Computed values

1. As2Cu3KRb2 (space group R-3m), neutral copper vacancy, 32 atoms per supercell: r²SCAN calculated maximum gap around the Fermi energy 0.854 eV, calculated occupied-unoccupied gap 0.000 eV
2. Se5Tl2, (010) surface slab, with a thickness of about 12 Å: HISS+SOC calculated min. direct gap 1.241 eV
3. Ga4La2Ni3Pd (space group P-4m2), neutral gallium vacancy (site 2 of 3), 30 atoms per supercell: r²SCAN N(E) within ~0.4 eV of E_F 0.744 states/eV per atom
4. GeSbTe3 (space group P2_1/m), two-dimensional crystal, number of layers: 1: SOGGA N(E) within ~0.2 eV of E_F 0.536 states/eV per atom